We ran BEEF-vdW on rev-vdW-DF2 geometries on an ordered monolayer of the thiol C4H10S (R-SH → RS* + ½ H2, R = butyl) on clean Cu(100) (areal density 3.94 nm⁻², 1-molecule supercell) (remark: not checked against measurements) and found that its work function of the uncoated surface is 4.73 eV.
We ran rev-vdW-DF2 on an ordered monolayer of the thiol C6H6S (R-SH → RS* + ½ H2, R = phenyl) on clean Ag(111) (areal density 4.63 nm⁻², 2-molecule supercell) (remark: not checked against measurements) and found that its work function of the uncoated surface is 4.78 eV.
When an ordered monolayer of the carboxylic acid C13H26O2 (R-COOH → RCOO* + ½ H2, R = dodecyl) on clean Mo(110) (areal density 4.77 nm⁻², 1-molecule supercell) is calculated with optB88-vdW on rev-vdW-DF2 geometries (remark: not checked against measurements; noisy by about 0.05 eV), the work function of the uncoated surface is 4.85 eV.
When an ordered monolayer of the phosphonic acid C10H6F17O3P (R-PO(OH)2 → RPO3H* + ½ H2, R = 1H,1H,2H,2H-perfluorodecyl) on bare Au(111) (3.43 molecules per nm², 1 per cell) is calculated with optB88-vdW on rev-vdW-DF2 geometries (remark: not checked against measurements; noisy by about 0.05 eV; without the herringbone reconstruction), the work function of the uncoated surface is 5.48 eV.
We ran BEEF-vdW on rev-vdW-DF2 geometries on an ordered monolayer of the carboxylic acid C13H10O2 (R-COOH → RCOO* + ½ H2, R = biphenyl-4-yl) on clean W(110) (areal density 3.54 nm⁻², 1-molecule supercell) (remark: not checked against measurements) and found that its work function of the uncoated surface is 5.05 eV.
We ran optB88-vdW on rev-vdW-DF2 geometries on an ordered monolayer of the phosphonic acid C18H39O3P (R-PO(OH)2 → RPO3* + H2, R = octadecyl) on bare TiN(100) (3.74 molecules per nm², 1 per cell) (remark: not checked against measurements; noisy by about 0.05 eV) and found that its work function of the uncoated surface is 3.20 eV.
When an ordered monolayer of the thiol C18H38S (R-SH → RS* + ½ H2, R = octadecyl) on clean Ir(111) (areal density 3.93 nm⁻², 1-molecule supercell) is calculated with rev-vdW-DF2 (remark: not checked against measurements), the work function of the uncoated surface is 5.78 eV.